Computed values

LaAuIn (P-6m2) by r²SCAN => mass density 9.57 g/cm^3, cohesion energy 4.08 eV/atom, density of states at the Fermi energy 0.45 per eV per atom
LiAsTeS (Pmc2_1) by r²SCAN+D4 => mass density 4.16 g/cm^3
C2N2S2 (C2/c) by r²SCAN+D4 => mass density 1.75 g/cm^3, E_hull (compound itself excluded from the hull) 565 meV/atom
CeTcB2 (Pnma) by r²SCAN => mass density 8.31 g/cm^3, E_hull (compound itself excluded from the hull) 19 meV/atom, cohesion energy 6.19 eV/atom, density of states at the Fermi energy 0.82 per eV per atom
KZnSb (P6_3/mmc) by GGA-PBE => mass density 3.87 g/cm^3, E_hull (compound itself excluded from the hull) -93 meV/atom, cohesion energy 1.97 eV/atom
La3Pt3PbBi3 (R3c) by r²SCAN => mass density 11.38 g/cm^3, cohesion energy 4.84 eV/atom, density of states at the Fermi energy 0.681 per eV per atom
AlWO4 (C2/m) by r²SCAN => mass density 7.69 g/cm^3, E_hull (compound itself excluded from the hull) -16 meV/atom, cohesion energy 6.53 eV/atom; vs measured: density 7.69 g/cm³ (single crystal)
Ti4Fe2As3 (Amm2) by GGA-PBE => mass density 6.68 g/cm^3, E_hull (compound itself excluded from the hull) 30 meV/atom, cohesion energy 5.15 eV/atom, density of states at the Fermi energy 0.64 per eV per atom